First-principles data

Within HSE06 on r2SCAN geometries, a Ga atom (bonded to 4 O; to 5 O without the defect; 3.51 Å from the defect) at interstitial H (charge -1; as H on metal; nearest metals Zn at 1.6 Å, Ga at 1.7 Å, Ga at 3.2 Å, Ga at 3.5 Å and Zn at 3.6 Å) in non-crystalline In–Ga–Zn oxide with [In]:[Ga]:[Zn] = 2:3:1 (remark: such values missed their lab check; a learned potential made the glass; usually not the lowest form at this charge) is found to have a ⁷¹Ga QCC (C_Q) of -31.7 MHz.
O-site F next to H in an interstitial position in ferroelectric orthorhombic hafnium dioxide (charge -1, spin 1/2, on the O site with 3 Hf at a mean 2.10 Å, about C1 symmetry, nucleus: O with 4 Hf at 2.10 to 2.24 Å, 3.93 Å from the atom with the most spin) was studied in DD-PBE0 on HSE06 geometries (remark: this charge is never the stable one; the electron may be partly the host's own), where its ¹⁷O isotropic hyperfine coupling constant equals -12.3 MHz, its ¹⁷O anisotropic hfi parameter (A∥ − a)/2 equals -3.69 MHz, its ¹⁷O C_Q equals -1.43 MHz and its net spin within the atom's Voronoi cell equals 0.061 electrons.
Within DD-r2SCAN, Zr on Si's site next to interstitial Li in α-quartz SiO2 (P3221) (in its lowest form at each charge) (remark: not checked against measurements) is found to have a relaxation volume for q = +1, E_F at the VBM of 22.8 Å³, a ΔV_rel (q = +1, E_F = E_C) of 43.5 Å³, a slope of defect formation energy vs. (001) biaxial tensile strain, charge state +1, Fermi level at VBM of -113 meV/%, a minimum ∂E_form/∂ε over orientations, uniaxial tension along [100] with lateral relaxation, charge state +1, Fermi level at E_v of -88 meV/% and an upper limit over orientations of the formation energy vs. tensile strain slope, uniaxial stress along [100], charge +1, Fermi energy at the valence band edge of 31 meV/%.
Within PBEsol ΔSCF on r2SCAN+rVV10 geometries, a Cl atom (in Cl2Ti; bonded to Ti; accepting an H bond from O; one of 2 alike) of the adsorbed product of the step O-H* + O-TiCl3* → (O)2TiCl2* + HCl (earlier: TiCl4 binds at O-H and loses Cl as HCl) on hydroxylated α-Al2O3(0001), with 15.3 bridging OH per nm² (coverage 0.73 per nm²) (remark: its lab check passed, but had no case like this; the product may have lower forms) is found to have a Cl 2p3/2 BE (vs. E_vac of the adsorbate-free surface, one-point calibration to experiment) of 202.36 eV.
Si on Al's site next to interstitial N in wurtzite AlN (P63mc) (charge +1, spin 1/2, about Cs symmetry, nucleus: N with 1 N at 1.35 Å and 3 Al at 1.88 to 1.96 Å, 1.35 Å from the atom with the most spin) was studied in HSE, where its isotropic ¹⁴N hfcc equals 8.57 MHz, its axial part b of the ¹⁴N hyperfine interaction (A∥ = a_iso + 2b) equals 18.3 MHz, its ¹⁴N nuclear quadrupole coupling constant equals -4.43 MHz, its electric field gradient asymmetry parameter equals 0.53, its net spin within the atom's Voronoi cell equals 0.326 electrons and its local s-channel spin population (PAW-sphere projection) equals 0.007 electrons.
Within DD-r2SCAN, O-site C next to Zr-site La in baddeleyite (zirconium oxide) (most stable geometry for each charge state) (remark: the supercell may bias an open shell's anisotropy; not checked against measurements) is found to have a biaxial strain coefficient of the formation energy, (001) plane, tensile strain positive, charge state q = 0 of -232 meV/% and a strain derivative of the defect formation energy under uniaxial tension along [100], charge state 0 of -69 meV/%.
Atomic site-swapping disorder in titanium trialuminide (I4/mmm) (D022 structure, Bragg-Williams order parameter 0.89 (1 = perfect order, 0 = random), initialized ferromagnetically) was studied in GGA-PBEsol (remark: relaxed without spin), where its RMS atomic displacement from lattice sites equals 0.04 Å and its maximum principal strain across cells, referenced to the volume-matched perfect crystal, with an uncertainty of up to 2 percentage points equals 1.4 %.
chd adsorbed on Ir(111) precovered with 2.5 Me-amd per nm² (1.61 nm² cell, Me-amd: N,N'-dimethylacetamidinate, chd: 1,3-cyclohexadiene) was studied in optB88-vdW//rev-vdW-DF2 (remark: the same calculation in rev-vdW-DF2 missed its lab check on clean surfaces), where its E_ads (negative if bound) equals -1.57 eV.